Calculated properties

CaLa$_2$InH [P4/mmm, tetragonal]; r2SCAN; magnetic moment: 0.17 μB/atom
LiZrIr$_2$ [P6$_3$/mmc, hexagonal]; r2SCAN; density: 12.26 g/cm³; cohesive energy: 5.83 eV/atom; states at Fermi level: 1.10 per eV per atom